Simulation summary

| crystal | space group | system | observed | theory | remark | enthalpy of formation [eV per atom] |
|---|---|---|---|---|---|---|
| Cs2Tl2NiPdSe4 | Pmn2_1, no. 31 | 2/2 SL | - | PBEsol | - | -0.56 |
| Lu3InC | Pm-3m, no. 221 | - | - | r²SCAN | - | -0.73 |
| CdAs2 | I4122 | - | formation enthalpy = -4.2 kcal/mol (298 K) | OFR2 | - | -0.11 |
| AgAuC2O6 | R-3, no. 148 | 1/1 SL | - | rSCAN | doubtful: it includes the strain energy of another functional's geometry | -0.82 |
| HfTiGe | P4/nbm | 2 + 2 superlattice | - | r2SCAN-L | doubtful: it includes the strain energy of another functional's geometry | -0.56 |
| ordered Hf2CrZn0.5Cd0.5 | Pmmm, no. 47 | 1/1 SL | - | LDA | doubtful: it includes the strain energy of another functional's geometry | 0.00 |
| Ti3Te2Se | R32 | - | - | PET-MAD-S 1.6 (machine-learned potential) | - | -0.87 |
| GdIr3C | Pm-3m, no. 221 | - | - | PET-OMat-S (machine-learned potential) | - | -0.22 |
| CsCl-type RhIn | Pm-3m, no. 221 | - | - | OFR2 | - | -0.44 |
| CoRuCuAl2 | P4mm, no. 99 | 1/1 SL | - | r²SCAN | - | -0.33 |
| Hf2Zr2CN2 | I-4m2 | 1 + 1 superlattice | - | PBEsol | - | -1.39 |
| ordered LiLuPdSi0.5Ge0.5 | P3m1, no. 156 | 3/3 SL | - | LDA | doubtful: it includes the strain energy of another functional's geometry | -0.76 |
| CdHgMg4S2Te3Se | Cm, no. 8 | 2/2 SL | - | HSE06 | - | -0.97 |
| MnFe2 | Fmmm, no. 69 | - | - | LDA | doubtful: it includes the strain energy of another functional's geometry | 0.07 |
| zircon LuVO4 | - | - | - | SCAN+rVV10 | doubtful: it includes the strain energy of another functional's geometry | -3.33 |
| CoAlGe | P4/nmm, no. 129 | - | - | r²SCAN | doubtful: it includes the strain energy of another functional's geometry | -0.27 |
| Li2RuIrNi2Ga2 | P-4m2, no. 115 | 1/1 SL | - | HSE06 | doubtful: it includes the strain energy of another functional's geometry | -0.33 |
| Y3PSbAs | Pmmn, no. 59 | 2/2 SL | - | r²SCAN | - | -1.67 |
| AlB2-type TaB2 | P6/mmm | - | formation enthalpy = -209.2 kJ/mol, or -0.72274 eV/atom (298 K) | BEEF-vdW | - | -0.65 |
| TiVB2 | Pmc21 | 2 + 2 superlattice | - | SCAN+rVV10 | doubtful: it includes the strain energy of another functional's geometry | -0.88 |
| LaNiGe2 | Cmcm, no. 63 | - | - | optB86b-vdW | doubtful: it includes the strain energy of another functional's geometry | -0.82 |
| TiRhCu | Cmcm, no. 63 | - | - | r²SCAN | - | -0.53 |
| GaSe | - | atomically thin sheet | - | r2SCAN+D3(BJ) | - | -0.63 |
| InSnCu2 | P-3m1 | 4 + 4 superlattice | - | PBEsol | - | -0.02 |
| Fe3Co2Ir2Cu | P4/mmm, no. 123 | 2/2 SL | - | LDA | doubtful: it includes the strain energy of another functional's geometry | 0.08 |
| Fe3Ir4Cu | P4/mmm, no. 123 | - | - | LDA | not the ground state; doubtful: it includes the strain energy of another functional's geometry | 0.01 |
| Ba2Sr2Hg3Ga | Pmm2, no. 25 | 1/1 SL | - | PBEsol | - | -0.48 |
| AgAuAl2 | Pm, no. 6 | 3/3 SL | - | HSE06 | - | -0.22 |
| TiNbNi2Cu2 | P-3m1, no. 164 | - | - | BEEF-vdW | - | -0.12 |
| LiNbRuPb | F-43m, no. 216 | - | - | SevenNet-0+D3(BJ) (machine-learned potential) | - | -0.01 |
| γ'-MoC | P63/mmc | - | MoC (simple hexagonal, P-6m2): formation enthalpy = -8.4 kJ/mol (298 K) | PBEsol | - | -0.12 |
| GeBi2S2Te2 | Imm2 | - | - | PET-MAD-S 1.6 (machine-learned potential) | - | -0.17 |